DFT results

Q: What does DFT-PBEsol give for Sc_Mo in α-molybdenum diboride [P6/mmm, #191] (1 in 8)?
A: The electronic DOS in a window of about ±0.4 eV centered on the Fermi energy is 0.422 states/eV per atom.

Task: estimate the DFT-r2SCAN result for Zn_Co in CoTlF₆ [R3̄, #148] (1 in 4) (remark: doubtful: the cells may differ in a second way, such as a distortion that only some of them made, so their differences needn't come from the stated change).
Answer: electronic DOS in a window of about ±0.4 eV centered on the Fermi energy 0.150 states/eV per atom and DOS spin polarization near EF -78.43 %

Q: What does optB86b-vdW give for V_Ta (q = 0) in PdTa₂ [Fmmm, #69] (27-atom cell)?
A: The electronic DOS in a window of about ±0.4 eV centered on the Fermi energy is 0.787 states/eV per atom.

Q: What does r2SCAN+rVV10 give for Fe_Pd (site 2 of 2) in Pd₃PtTe₈ [P3̄m1, #164] (1 in 9)?
A: The electronic DOS in a window of about ±0.4 eV centered on the Fermi energy is 0.445 states/eV per atom.

Task: estimate the DFT-PBEsol result for Nb_Ta (next to 12 Pd) in Au₂Pd₇Ta₃ [I4/mmm, #139] (1 in 6).
Answer: electronic DOS in a window of about ±0.4 eV centered on the Fermi energy 0.493 states/eV per atom

Q: What does DFT-r2SCAN give for Ga₂Co₃Ge₂ [Immm, #71]?
A: The electronic DOS in a window of about ±0.4 eV centered on the Fermi energy is 0.521 states/eV per atom, the shear modulus (VRH average) is 76.01 GPa, the isotropic Young's modulus in the Voigt–Reuss–Hill (VRH) scheme is 197.1 GPa and the ν (Hill average) is 0.296.

Q: What does HSE12 give for C_Si in B20 nickel monosilicide [P2₁3, #198] (1 in 16)?
A: The electronic DOS in a window of about ±0.4 eV centered on the Fermi energy is 0.163 states/eV per atom.

Q: What does DFT-PBEsol give for VZrO₄ [P2/c, #13]?
A: The electronic DOS in a window of about ±0.4 eV centered on the Fermi energy is 0.342 states/eV per atom, the DOS spin polarization near EF is 95.03 % and the largest atomic spin magnetic moment is 0.792 Bohr magnetons.

Task: estimate the DFT-HSE06 result for V_N (q = 0) (next to 4 W) in WTiN₂ [P3m1, #156] (32-atom cell).
Answer: electronic DOS in a window of about ±0.4 eV centered on the Fermi energy 0.382 states/eV per atom

Q: What does HSE12s give for ZrAuGe2 [P4/mmm]?
A: The electronic DOS in a window of about ±0.4 eV centered on the Fermi energy is 0.350 states/eV per atom.

Task: estimate the SOGGA result for Hᵢ (q = 0) in CuPt₆Hf [P4/mmm, #123] (32-atom cell).
Answer: electronic DOS in a window of about ±0.4 eV centered on the Fermi energy 0.731 states/eV per atom

Q: What does DFT-PBEsol give for AlNi₂ [Pnma, #62]?
A: The electronic DOS in a window of about ±0.4 eV centered on the Fermi energy is 0.617 states/eV per atom.